First-principles data

At the LDA level, α-In2Se3-structured In2S3 bilayer, face to face through the fourfold sides, AcBbA BcCaB → AcBbA CaAbC sliding (out-of-plane pressure of 1 GPa, stacking labeled bottom to top, anions in uppercase) (remark: not checked against measurements) shows a 2D elastic stiffness constant C11 of the monolayer of 82.9 N/m and a 2D elastic stiffness constant C12 of the monolayer of 33.3 N/m.

At the LDA level, a parallel bilayer of GaS sliding from AbbA BccB to AbbA CaaC stacking (under a vertical pressure of 4 GPa, sites lettered from the bottom, anions in capitals) (remark: not checked against measurements) shows a 2D elastic stiffness constant C11 of the monolayer of 94.0 N/m and a 2D elastic stiffness constant C12 of the monolayer of 22.5 N/m.